Computed values

Crystal & Space group & Case & Functional & Remark & Quadrupole coupling eQVzz/h of ¹⁷O [MHz] \\
\hline
monoclinic HfO2 & P21/c & carbon–scandium complex (CO–ScHf), charge 0, spin 1/2, on the O site with 3 Hf at a mean 2.08 Å, about C1 symmetry, nucleus: O with 4 Hf at 2.11 to 2.27 Å, 2.55 Å from the atom with the most spin & DD-PBE0 on HSE06 geometries & the sign means little, as η is near 1 & -1.08 \\